Simulation summary

Compound & Symmetry & System & Method & Remark & Result \\
\hline
bixbyite lanthanum(III) oxide & - & Al$_{La}$, Wyckoff position 24d, coordinated by 6 O at an average distance of 2.45 Å & DD-RSH-CAM & this charge state isn't settled & shortest Al–O bond length, q = +4 1.75 angstrom; off-center distance of the Al dopant, charge state +4 0.92 angstrom \\
Aurivillius-phase SBT & Cmc2$_{1}$, #36 & Al$_{Sr}$ & r2SCAN meta-GGA & - & shortest Al–O bond length, q = +1 1.85 angstrom; off-center distance of the Al dopant, charge state +1 1.20 angstrom \\